Calculated properties

formula	space group	system	theory	volume per atom [Å³ per atom]
NaLaSn2O6	Fm-3m	at 2.5 gigapascals	PBE	13.3
Li6ZnS4	P6_3mc	-	PBE+U	16.1